First-principles data

r²SCAN+D3(BJ)-ATM gives a F_i^{×} center in RuFrF6 in R-3m (supercell of 24 atoms) a net magnetic moment of the simulation cell (spin only) of 10 μ_B and a maximum atom-resolved spin moment of 1.839 μ_B.

PET-MAD-S 1.6 (machine-learned potential) gives ZnBeTe2 in Cm a V/N of 26 A^3/atom.

r2SCAN meta-GGA predicts that Mg12CSe11 in R3 (dopants far apart) has a lattice parameter along the a axis of 14.50 Å, a lattice constant c of 20.05 Å and a closest separation of the C atom pair of 6.641 Å.

r2SCAN meta-GGA predicts that a Cd_Fe center in FeCaSbO5 in C2/c (substitution level 1/4) has a substitutional energy of 3.0 eV.

r2SCAN meta-GGA gives Sc4SbBi3(110) surface in P2/c (slab thickness = 10.6 Å) a theoretical E_g of 0.0 eV.

r2SCAN meta-GGA predicts that Ag3Ba5 in Fmmm has a density of electronic states g(E) within roughly 0.4 eV on either side of the Fermi level of 0.977 states/eV per atom.

DFT-LDA gives an O_i^{×} center in Ca6GeO8 in Fm-3m (pure-element reservoirs, 30-atom supercell) (remark: doubtful: it includes the strain energy of another functional's geometry) a ΔE_f of 0.0 eV.

r²SCAN+D3(BJ) predicts that a Sb_Te center (site 3 of 3) in ZrHf3S5Te3 in P3m1 (substitution level 1/12) has a density of electronic states g(E) within roughly 0.4 eV on either side of the Fermi level of 0.190 states/eV per atom.

SOGGA11 gives an Al_Zn center in GaZnAg in I4mm (substitution level 1/9) a density of electronic states g(E) within roughly 0.4 eV on either side of the Fermi level of 0.247 states/eV per atom.

HSE06 hybrid DFT gives a Ti_Al center in Al2NiO4 spinel (substitution level 1/8) (remark: doubtful) a net magnetic moment of the simulation cell (spin only) of 7 μ_B and a maximum atom-resolved spin moment of 1.757 μ_B.

r²SCAN+SOC gives a Nb_Ta center in NiPt2Ta in Pmmn (substitution level 1/8) a density of electronic states g(E) within roughly 0.4 eV on either side of the Fermi level of 0.542 states/eV per atom.

HISS gives a Pb_Bi center (site 2 of 3) in Bi4Mg2SrBa in I4mm (substitution level 1/20) (remark: doubtful) a net magnetic moment of the simulation cell (spin only) of 0.500 μ_B and a maximum atom-resolved spin moment of 0.045 μ_B.

DFT (PBEsol) gives Ni2TiHfSi2(100) surface in Pmn21 (slab thickness = 5.5 Å) a surface energy per unit area of 2.7 J/m².

r²SCAN-L gives Ni4Re in I4/m a theoretical E_g of 0.0 eV.

r2SCAN meta-GGA gives the (110) surface of Hf3Zn2In in P4/mmm (8.5 Å film) a surface energy per unit area of 1.6 J/m².

r2SCAN meta-GGA gives a Li_Mg center in AgLaMgCa in P4mm (substitution level 1/8) a density of electronic states g(E) within roughly 0.4 eV on either side of the Fermi level of 0.817 states/eV per atom.

HSE12 gives a V_O^{×} center (site 1 of 3) in a sheet of As2O3 (supercell of 20 atoms) an E_vac − E_VBM of 6.1 eV.

r²SCAN+D3(BJ)-ATM gives In2B2PAs3(010) surface in Cm (slab thickness = 3.7 Å) an E_vac − E_VBM of 5.5 eV.

DFT (PBEsol) predicts that AlPt3Fe2(010) surface in Cmmm (slab thickness = 17.5 Å) has a theoretical E_g of 0.0 eV.

WC gives Mn2La2O3Se2(100) surface in I4/mmm (slab thickness = 8.1 Å) (remark: not the ground state) a density of electronic states g(E) within roughly 0.2 eV on either side of the Fermi level of 0.284 states/eV per atom, a degree of spin polarisation around E_F of -45.21 % and a maximum atom-resolved spin moment of 4.258 μ_B.

HSE06 hybrid DFT gives a two-dimensional crystal of ZrHf2S4Se2 a theoretical largest energy gap near the Fermi level of 1.724 eV and a theoretical E_LUMO − E_HOMO of 1.724 eV.

DFT (PBEsol) predicts that a (11-20)-oriented slab of CuGdO2 (approximately 7 Å thick, indexed in the ordered unit cell, with Ga on the outermost Gd sites) has an E_vac − E_VBM of 5.4 eV.

r2SCAN meta-GGA gives NiPd2Co4(11-20) surface in R3m (slab thickness = 5.1 Å) an electron work function of 4.5 eV.

PBEsol+U gives double perovskite NiMnIn2O6(010) surface (slab thickness = 10.6 Å) an E_vac − E_VBM of 6.3 eV.

DFT-LDA predicts that Zn2Mg3 in Immm has a bulk modulus B of 56 GPa.

optB88-vdW predicts that an Ag_Pt^{×} center (site 4 of 4) in AgPt9Y2 in P4/mmm (supercell of 24 atoms) has a density of electronic states g(E) within roughly 0.4 eV on either side of the Fermi level of 0.719 states/eV per atom.

r2SCAN meta-GGA predicts that Zn6AuPd3Ni2 in I4mm (remark: doubtful: the cell and its end members may not have kept one structure) has an alloy formation enthalpy from the P4/mmm parent compounds NiAu2Zn3 and NiPd2Zn3 of -4.557 meV/atom.

HSE06 hybrid DFT predicts that the (001) surface of IrSiTe in P21/c (14.5 Å film) has a theoretical E_g of 0.0 eV.

DFT-LDA predicts that an O_i^{×} center in Cr3Cu2SbSe8 in R-3m (supercell of 28 atoms) has a density of electronic states g(E) within roughly 0.4 eV on either side of the Fermi level of 0.343 states/eV per atom, a degree of spin polarisation around E_F of 41.87 %, a net magnetic moment of the simulation cell (spin only) of 16.17 μ_B and a maximum atom-resolved spin moment of 3.100 μ_B.

r2SCAN meta-GGA gives a V_Ni^{×} center in AlNiTi2 in I4/mmm (pure-element reservoirs, 32-atom supercell) a ΔE_f of 1.3 eV.

optPBE-vdW predicts that CaTaGe in P4/nmm (remark: doubtful: it includes the strain energy of another functional's geometry) has a formation energy per atom of -0.4 eV/atom.

PET-OMat-S (machine-learned potential) predicts that InAu(10-10) surface in P63/mmc (slab thickness = 3.7 Å) has a surface energy per unit area of 0.5 J/m².